{"formula": "ScLaO4", "sg": "Cm", "xc": "MACE-MPA-0+D3(BJ) (machine-learned potential)", "volume [Å³ per atom]": 13.0}
{"formula": "Co2SrAs2", "sg": "I4/mmm", "xc": "r2SCAN+rVV10", "volume [Å³ per atom]": 17.8}
{"formula": "Pb4GeTe5", "sg": "Immm", "xc": "HSE06", "volume [Å³ per atom]": 33.0}
{"formula": "LaRhSi3", "sg": "I4mm", "xc": "r2SCAN+rVV10+SOC", "volume [Å³ per atom]": 17.9}
{"formula": "Al3InP3As", "sg": "Pmm2", "xc": "PBEsol", "volume [Å³ per atom]": 22.2}
{"formula": "KAu2PSe4", "sg": "I222", "case": "at 1.5 GPa", "xc": "BEEF-vdW", "volume [Å³ per atom]": 27.8}
{"formula": "Al4PAs2Sb", "sg": "R3m", "xc": "PET-MAD-S 1.6 (machine-learned potential)", "volume [Å³ per atom]": 23.8}
{"formula": "BaSrMgWO6", "sg": "F-43m", "xc": "SevenNet-0 (machine-learned potential)", "volume [Å³ per atom]": 13.5}